Simulation summary

formula & space group & case & functional & remark & result \\
\hline
GeAsSe & Pnna & B on Se's site & r2SCAN+rVV10 with HSE06 band edges & - & highest stable charge 1 e \\
low-density amorphous InGaZnO$_4$ (5.53 g/cm³) & - & O atom (bonded to 2 In, 1 Ga and 1 Zn; 2.55 Å from the defect) at interstitial H (charge -1; as H on metal; nearest metals Ga at 1.6 Å, Zn at 2.0 Å, Ga at 2.6 Å, Zn at 3.1 Å and In at 3.2 Å) & HSE06 on r2SCAN geometries & such values missed their lab check; a learned potential made the glass; usually not the lowest form at this charge & quadrupole coupling C_Q of ¹⁷O -2.12 MHz \\